Simulation summary

* trigonal HfSn2O6 (P-31m): MACE-MPA-0 (machine-learned potential) bulk modulus K 182 GPa
* trigonal CsYCdCl6 (P312): MACE-MPA-0 (machine-learned potential) bulk modulus K 9 GPa
* HfRh4In2Si (P4/mmm): hybrid DFT (HSE06) bulk modulus K 199 GPa
* tetragonal Zr2CrAu (P4/mmm): DFT (PBEsol) bulk modulus K 150 GPa
* hexagonal ScTaZn4 (P63mc): DFT (PBEsol) bulk modulus K 125 GPa
* Sr2LaTaO6 (R-3): DFT (r2SCAN) bulk modulus K 130 GPa
* orthorhombic BaCr2O5 (Pmmn): DFT (PBEsol) bulk modulus K 70 GPa
* tetragonal Ba2Pb2As2O (I4/mmm): MACE-MPA-0 (machine-learned potential) bulk modulus K 39 GPa
* YCu2Ga2 (P4/nmm): SevenNet-0 (machine-learned potential) bulk modulus K 95 GPa
* tetragonal Co4Pt5Cd (P4/mmm): PET-OMat-S (machine-learned potential) bulk modulus K 174 GPa
* La3Ag3Si2Ge (P-62m), on the lattice of Gd3Ag3Si2Ge: PET-OMat-S (machine-learned potential) bulk modulus K 102 GPa
* tetragonal Pt4Mn3Fe (I4/mmm), in the unit cell of Ni4Mn3Fe: DFT (r2SCAN) (remark: doubtful: it relaxed to a cell whose proportions differ from the given one's by over 8%) bulk modulus K 412 GPa
* tetragonal Pt7Co (I4/mmm): DFT (PBEsol) (remark: not the ground state) bulk modulus K 278 GPa
* tetragonal LaCo2Zn2 (I4/mmm), in the unit cell of LaPt2Zn2: DFT (PBEsol) bulk modulus K 33 GPa
* triclinic LiSeO4 (P-1): MACE-MPA-0+D3(BJ) (machine-learned potential) bulk modulus K 41 GPa
* orthorhombic TaCo2B4 (Immm): DFT (r2SCAN) bulk modulus K 313 GPa
* cubic MgTaRuIr (F-43m): MACE-MPA-0 (machine-learned potential) bulk modulus K 232 GPa
* rhombohedral Ca2MnBr6 (R-3): r2SCAN+rVV10 bulk modulus K 17 GPa
* hexagonal Mg2CoAl (P63/mmc): SevenNet-l3i5 (machine-learned potential) bulk modulus K 80 GPa
* rhombohedral PdCu2Li2 (R-3m), in the unit cell of PdCu2Zn2: DFT (r2SCAN) bulk modulus K 61 GPa
* tetragonal Fr2NiH4 (I4/mmm), in the unit cell of Fr2PtH4: DFT (r2SCAN) bulk modulus K 10 GPa
* tetragonal BaMgAl3 (I-4m2): DFT (PBEsol) bulk modulus K 49 GPa
* rhombohedral La2NiCdO6 (R3), ordered R3 structure with 43% unlike-atom pairs: PET-MAD-S 1.6+D3(BJ) (machine-learned potential) bulk modulus K 141 GPa
* ZrTa2WC4 (C2/m): SevenNet-l3i5 (machine-learned potential) bulk modulus K 269 GPa
* tetragonal Ga4SnSb2Se (I-42m): DFT (PBEsol) bulk modulus K 49 GPa
* Ti3Pd5 (P4/mmm): EAM (force field) (remark: doubtful: it relaxed to a cell whose proportions differ from the given one's by over 8%) bulk modulus K 151 GPa
* orthorhombic La2Cu2AlInGa4 (Pmm2), in the unit cell of La2Au2AlInGa4: MACE-MPA-0 (machine-learned potential) bulk modulus K 51 GPa
* Au3Mg (I4/mmm): SevenNet-0 (machine-learned potential) bulk modulus K 109 GPa
* cubic palladium diphosphide (Pa-3): optB88-vdW bulk modulus K 134 GPa
* ZrTi3B2 (P-1): PET-OMat-S (machine-learned potential) bulk modulus K 135 GPa
* cubic LiTaRuSi (F-43m): PET-OMat-S (machine-learned potential) bulk modulus K 185 GPa
* hexagonal Hf3RhMn2Al3 (P-62m): DFT (r2SCAN) bulk modulus K 123 GPa